Simulation summary

Task: estimate the r2SCAN result for rhombohedral Ca7Mg5Te4O24 (R3).
Answer: electronic part of the relative permittivity (ε_el) 3.43, lowest optical phonon frequency at Γ 53 1/cm, highest zone-centre phonon wavenumber with the longitudinal-optical (LO) correction 789 1/cm and average frequency ω_avg of the polar lattice vibrations 104 1/cm